Calculated properties

Compound  Space group  Theory  Mean atomic volume [Å³ per atom]
cubic Ca4CdAg3  Im-3m  HISS  27.3
orthorhombic Sr2OTe  Cmcm  SevenNet-0+D3(BJ) (machine-learned potential)  27.9
hexagonal BaPdO3  P6_3mc  HSE  15.1
tetragonal Sr4Sb2O  I4mm  r²SCAN  30.8
tetragonal Zr2Pd2Cu2GaIn  P-4m2  r²SCAN  16.4
monoclinic La3Pt4Ge2  C2/m  MACE-MPA-0 (machine-learned potential)  22.9
cubic Ni3Pb  Pm-3m  r²SCAN  13.3
Na2H4InO4Cl  P4/nmm  SevenNet-l3i5 (machine-learned potential)  13.7
monoclinic SrCaAu4Al2  C2/m  r²SCAN  22.5
Pb12S10TeSe  C2/m  HSE  27.4
orthorhombic LaCoGe2Si  Fmm2  AM05  17.5
orthorhombic InGaTeS  Ima2  MACE-MPA-0 (machine-learned potential)  28.8